CdO(100)/cubic LaAlO3(100) interface / r2SCAN+rVV10 / ideal work of separation: 1.55 J/m2 / minimum atom–atom distance between film and substrate: 1.89 Å / interfacial dipole: -1.63 eV
InAs/In0.25Al0.5625Ga0.1875As0.4375Sb0.5625 heterostructure on a (001) InP substrate / HSE06+SOC / ΔEc (In0.25Al0.5625Ga0.1875As0.4375Sb0.5625 relative to InAs): 1.12 eV / ΔEv (InAs relative to In0.25Al0.5625Ga0.1875As0.4375Sb0.5625): -0.177 eV / calculated band gap of InAs: 0.319 eV / calculated band gap of In0.25Al0.5625Ga0.1875As0.4375Sb0.5625: 1.26 eV
CaF2(110)/HfSe3(001) interface / r2SCAN+rVV10 / ideal work of separation: 0.330 J/m2 / minimum atom–atom distance between film and substrate: 3.16 Å / interfacial dipole: 0.0555 eV
GdSi deposited on SiGe(001) / r2SCAN with HSE06 band edges (remark: 4f levels left out) / Ec − EF at the interface: 0.483 eV / EF − Ev at the interface: 0.552 eV
BaSiF6(10-10)/PbSe(100) interface / r2SCAN+rVV10 with HSE06 band edges / ΔEv (BaSiF6 relative to PbSe): -5.93 eV / ΔEc (BaSiF6 relative to PbSe): 4.07 eV
CaO(100)/In2O3(100) interface / r2SCAN+rVV10 / minimum atom–atom distance between film and substrate: 2.01 Å
Zr3Ta2SiB8 (space group P-6m2) / r2SCAN / shear modulus μ: 196 GPa / Young's modulus (Y): 466 GPa
trigonal Sc5Ti6B10C6 (space group #156) / r2SCAN+rVV10 / shear modulus μ: 201 GPa / Young's modulus (Y): 463 GPa
Ti3AlN(100)/BaSnO3(100) interface, fit 3 / r2SCAN+rVV10 / minimum atom–atom distance between film and substrate: 1.80 Å / interfacial dipole: 0.326 eV
SnS2(0001)/6H SiC(0001)B interface / r2SCAN+rVV10 / ideal work of separation: 1.00 J/m2 / minimum atom–atom distance between film and substrate: 1.84 Å / interfacial dipole: 1.06 eV
Fm-3m NaBr(100) on Pm-3m BaZrO3(100) / r2SCAN+rVV10 / ideal work of separation: 0.951 J/m2 / minimum atom–atom distance between film and substrate: 2.78 Å / interfacial dipole: 1.32 eV
orthorhombic CaSnO3(010)/GaAs(100) interface, fit 2 / r2SCAN+rVV10 with HSE06 band edges / ΔEv (CaSnO3 relative to GaAs): -2.72 eV / ΔEc (CaSnO3 relative to GaAs): 0.182 eV
Ti(0001)/4H SiC(0001)A interface, fit 3 / r2SCAN+rVV10 / minimum atom–atom distance between film and substrate: 2.09 Å / interfacial dipole: -0.944 eV
KBr(100)/CaO2(001) interface, fit 2 / r2SCAN+rVV10 / ideal work of separation: 0.304 J/m2 / minimum atom–atom distance between film and substrate: 2.70 Å / interfacial dipole: -0.0564 eV
Cu3VS4(110)/Mg2Ge(110) interface / r2SCAN+rVV10 / ideal work of separation: 1.06 J/m2 / minimum atom–atom distance between film and substrate: 2.33 Å / interfacial dipole: -0.324 eV
HfB2(11-20)/Ba2ZnBi2(110) interface / r2SCAN+rVV10 (remark: this method failed a lab check: work of separation) / ideal work of separation: 1.42 J/m2
vertical PtSeTe/WTeSe heterostructure of monolayers / r2SCAN+rVV10 / interface binding energy: 15.9 meV/Å^2 / interfacial distance: 3.71 Å / interfacial dipole: -0.0533 eV
ZrSi deposited on Si(001) / r2SCAN with HSE06 band edges / Ec − EF at the interface: 0.437 eV / EF − Ev at the interface: 0.682 eV
orthorhombic TiV11B8C4 (space group #65) / r2SCAN / shear modulus μ: 177 GPa / Young's modulus (Y): 439 GPa
cubic GaN(100)/BaHBr(001) interface / r2SCAN+rVV10 with HSE06 band edges / ΔEv (GaN relative to BaHBr): -0.272 eV / ΔEc (GaN relative to BaHBr): -1.35 eV
P-3m1 Ta2C(0001) on F-43m BP(111)A, fit 3 / r2SCAN+rVV10 (remark: this method failed a lab check: work of separation) / ideal work of separation: 4.79 J/m2
Im-3m W(100) on P4/mbm YB4(001) / r2SCAN+rVV10 / ideal work of separation: 5.97 J/m2 / minimum atom–atom distance between film and substrate: 2.17 Å / CPD: -0.355 eV
RuO2(100)/ZrRh3(110) interface / r2SCAN+rVV10 / ideal work of separation: 3.18 J/m2 / minimum atom–atom distance between film and substrate: 2.00 Å / CPD: 1.84 eV
MgCl2(0001)/cubic ZrO2(111) interface, fit 2 / r2SCAN+rVV10 / ideal work of separation: 0.235 J/m2 / minimum atom–atom distance between film and substrate: 3.11 Å / interfacial dipole: -0.102 eV
P63/mmc Cd(0001) on Fm-3m K2Te(111) / r2SCAN+rVV10 (remark: this method failed a lab check: work of separation) / ideal work of separation: 0.423 J/m2
LaGaO3/KNbO3 on SrTiO3(001) / a dielectric-dependent hybrid+SOC (remark: this method failed a lab check: barrier for electrons) / ΔEc (KNbO3 relative to LaGaO3): -2.73 eV
SiH on HfNBr / r2SCAN+rVV10 / interface binding energy: 8.83 meV/Å^2 / interfacial distance: 2.69 Å / interfacial dipole: 0.0409 eV
Ir2Si(100)/BaO(100) / r2SCAN+rVV10 with HSE06 band edges (remark: this method failed a lab check: a barrier's change between two metals on one substrate) / Ec − EF at the interface: 0.977 eV / EF − Ev at the interface: 2.25 eV
VRh3(110)/AlN(11-20) / r2SCAN+rVV10 with HSE06 band edges (remark: this method failed a lab check: a barrier's change between two metals on one substrate) / Ec − EF at the interface: 2.77 eV / EF − Ev at the interface: 2.87 eV
Sc4CN3 (space group P4/mmm) / r2SCAN / volume: 11.7 Å³ per atom
Hf6RuSb2 (space group P-62m), (10-10) surface / r2SCAN / E_surf: 1.57 J/m2
orthorhombic V5AlC2 (space group #71) / r2SCAN / volume: 11.4 Å³ per atom